Crystal, System, Functional, Bond angle ∠(Cl–Si–Cl) [deg]
gaseous SiEt2Cl2⁺, "doublet, cation of: dichlorodiethylsilane", ωB97X-D3(BJ), 114